DFT results

Formula  System  Theory  Remark  Result
germanium (Ge)  Pᵢ, in the q = +1 charge state  r2SCAN + T-matrix  not checked against measurements  lowest resonant phonon-scattering frequency (sharp or broad, from the scattering phase shifts) 1.1 THz
amorphous GeO2  reaction Ge-O + HCl → Ge-Cl + H-O of one molecule with one Ge-O bond, at one 1.74 Å bond picked as typical, with the attacked Ge bonded to 4 O, and the leaving O to 2 Ge at an angle of 127° to the bond  r2SCAN on r2SCAN+rVV10 geometries  the same calculation in r2SCAN+rVV10 missed its lab check on reaction energies; a learned potential made the glass; the attacked bond doesn't fully break  reaction energy (from the free gas and the empty glass, negative if favourable) 0.51 eV
amorphous In-Ga-Zn oxide (In:Ga:Zn = 3:1:1)  O atom (bonded to 2 Ga and 1 Zn at 1.84 to 1.96 Å), defect-free, quenched sample 6  r2SCAN meta-GGA  such values missed their lab check; a learned potential made the glass  quadrupole coupling C_Q of ¹⁷O 6.00 MHz; field-gradient asymmetry η 0.35
InSb (space group F-43m) doped with 2.3×10²⁰ cm⁻³ S occupying 1.56% of the Sb sublattice  ordered neutral dopants, r2SCAN+rVV10 lattice parameters of the pristine host, spin-orbit coupling neglected  TASK on r2SCAN geometries  the same calculation in HSE06 missed its lab check; the sampled k-points may miss some valleys  rise of the absorption edge (undoped host with as many electrons in jellium) 0.956 eV; optical effective mass (undoped host with as many electrons in jellium) 0.175 m_e; unscreened plasma energy (undoped host with as many electrons in jellium) 1.33 eV
otherwise clean Si0.25Ge0.75(001)-2×1  band of the bend of SiH bonded to two Ge and Si (the lower in wavenumber of 2 such; one mode per cell) at the reacting site before the step H* + H* → H2(g) (at neighbouring atoms of two dimers in one row (Si-H and Si-H)), in-plane cell area of 2.5 nm²  r2SCAN+rVV10  not checked against measurements  infrared intensity (per cell, field normal to the surface) 0.0 km/mol
bare Pt(111)  surface Pt atom (bonded to H and 9 Pt; level with the adsorbate-free surface's top heavy atom; one of 2 alike) beside reacted SiHMe3 (split into C3H9Si (on Pt) and H (on Pt)), coverage 0.94 per nm²  PBEsol ΔSCF on r2SCAN+rVV10 geometries  its lab check passed, but had no case like this; other products may be lower  core-level Pt 4f7/2 binding energy (from the Fermi level, calibrated to one measured line) 70.85 eV; core-level Pt 4f7/2 binding-energy shift (relative to the substrate's own line) -0.21 eV
amorphous In-Ga-Zn-O (In:Ga:Zn = 5:1:6)  H atom (of a hydroxyl; nearest O at 0.974 and 2.11 Å; its O has Zn at 2.01 Å (which has 4 O), Zn at 2.08 Å (4 O), Zn at 2.14 Å (5 O)) at interstitial H (charge +1; as a hydroxyl; nearest metals Zn at 2.5 Å, Zn at 2.5 Å, Zn at 2.5 Å, Zn at 2.6 Å and Zn at 2.8 Å)  r2SCAN meta-GGA  such values missed their lab check, which had only other elements; a learned potential made the glass; includes a lasting rearrangement of the glass  quadrupole coupling C_Q of ²H 0.273 MHz; field-gradient asymmetry η 0.01
otherwise bare GaP(110) surface  reaction Cl* + H* → HCl(g) (recombinative desorption) at two top atoms that face each other across a trough (Ga-Cl and P-H), in-plane supercell area of 1.25 nm²  r2SCAN+rVV10  -  zero-point correction to the reaction energy (to the separated products) -0.07 eV